Computed values

CdS (P-6m2, hexagonal); r2SCAN+D3(BJ) (remark: doubtful: so small a gap may close between the k-points); calculated band gap E$_g$: 0.1 eV; vs lab value: CdS (phase not stated): band gap = 2.43 eV (298 K, direct, bulk value)
Ba$_3$VF$_{10}$ (Cmcm, orthorhombic); r2SCAN meta-GGA; largest local magnetic moment (spin contribution): 1.030 μB
In$_5$P$_3$As$_2$ (R3m, rhombohedral); r2SCAN meta-GGA; m$_e$*: 0.04 mₑ
CeNiPdAl$_3$ (P6$_3$/mmc, hexagonal); PET-OMat-S (machine-learned potential); atomic volume: 17 A^3/atom
ZnCdCu$_2$F$_8$ (Cccm, orthorhombic); SevenNet-0 (machine-learned potential); heat of formation: -1.8 eV atom⁻¹
MgZnTe$_2$ (P-4m2, tetragonal), under biaxial strain of +0.8% in the (110) plane; DFT (PBE); unit-cell parameter a: 4.469 angstrom; lattice parameter c: 6.440 angstrom; density ρ: 4.453 g cm⁻³; average nearest-neighbor distance ⟨d$_{NN}$⟩: 2.729 angstrom; shortest Mg–neighbor distance in the first coordination shell: 2.808 angstrom; maximum distance from Mg to its first-shell neighbors: 2.808 angstrom
InGaPSb (Pm, monoclinic), under biaxial strain of +1.5% in the (001) plane; DFT-LDA; DOS near E$_F$ (about ±0.2 eV): 0.088 states/eV per atom
RuRhNiAl (F-43m, cubic); r2SCAN meta-GGA; DOS near E$_F$ (about ±0.2 eV): 0.509 states/eV per atom; mean carrier speed at the Fermi energy: 4.001 10⁵ m/s; spin polarisation in the vicinity of the Fermi level: 38.49 %; largest local magnetic moment (spin contribution): 1.089 μB
CaLaFe2O6 (Fm-3m); DFT (PBE); calculated band gap E$_g$: 0.0 eV
CdZnSSe (Pmm2), at 1 GPa; DFT (PBEsol) (remark: doubtful); mean high-frequency relative permittivity: 7.038; n$_∞$ (orientational average): 2.653
TlCuZrN$_2$ (P-4m2, tetragonal); DFT (PBEsol); atomic volume: 18 A^3/atom
PtAgCuAl (Pmmm, orthorhombic), under biaxial strain of +2% in the (001) plane, other dimensions fixed; DFT (PBEsol); average nearest-neighbor distance ⟨d$_{NN}$⟩: 2.688 angstrom; shortest Ag–neighbor distance in the first coordination shell: 2.688 angstrom; maximum distance from Ag to its first-shell neighbors: 2.842 angstrom
GeSi$_3$O$_8$ (P2/m, monoclinic); DFT (PBEsol); m$_e$*: 0.46 mₑ
Cd$_3$ZnS$_3$Se (R3m, rhombohedral); DFT (PBEsol); calculated band gap E$_g$: 1.0 eV
InB2PAs2 (P3m1); MACE-MPA-0 (machine-learned potential); bulk modulus K: 81 GPa
Ag$_2$H$_2$PCl (Pm, monoclinic), under biaxial strain of +1% in the (100) plane; PBE+D3; calculated minimum direct band gap: 1.022 eV
Pb$_2$ZrTiO$_6$ (P4mm, tetragonal), under biaxial strain of -2% in the (001) plane; AM05; calculated band gap E$_g$: 1.7 eV
Tl$_4$C$_2$TeSe (R3m, rhombohedral); r2SCAN+D3(BJ); heat of formation: 0.8 eV atom⁻¹
MgNi2P (Pnma), +1% uniaxial strain along [001], other dimensions held; DFT (PBEsol); DOS near E$_F$ (about ±0.4 eV): 0.387 states/eV per atom; strain energy: 0.791 meV per atom; applied uniaxial stress (σ > 0 for tension): 1.893 GPa
FeMnB$_8$ (P2/m, monoclinic); WC; DOS near E$_F$ (about ±0.2 eV): 0.196 states/eV per atom; spin polarisation in the vicinity of the Fermi level: -8.60 %; largest local magnetic moment (spin contribution): 0.557 μB
SnSi$_3$CGe$_3$ (Pmm2, orthorhombic); GFN1-xTB (tight binding); calculated band gap E$_g$: 0.0 eV
CdSn$_5$Se$_6$ (Cmm2, orthorhombic), uniaxial strain ∥ [010]: -0.5%; rVV10; maximum distance from Cd to its first-shell neighbors: 2.731 angstrom; mean transverse strain ε$_{trans}$: 0.167 %
Al3GaInP5 (#44); DFT (PBEsol); calculated minimum direct band gap: 1.324 eV
Co$_2$PdNiGe$_4$ (Pm, monoclinic); rSCAN; calculated band gap E$_g$: 0.0 eV